Computed values

* wurtzite BeO (P63mc), B on Be's site, charge +1, C3v symmetry: RPBE at r2SCAN's lattice average B–O bond length over 4 bonds to the defect B 1.513 Å